| formula | symmetry | case | functional | remark | ΔEb for hole capture, q = -3 (classical, from potential energy curves along the configuration coordinate) [eV] | ΔEb for h⁺ capture (Marcus), initial charge state -3 [eV] |
|---|---|---|---|---|---|---|
| monoclinic HfO2 | P21/c | Hf vacancy, μ_tot(q = -2) = 0 μB, μ_tot(q = -3) = 1 μB, q = -2 in a metastable atomic configuration | DD-r²SCAN | one charge is never the lowest (negative U); a lower electronic state was found; one vibration describes it poorly; the host also self-traps holes; such barriers missed their lab check, and real ones can be far lower | 0.10 | 0.18 |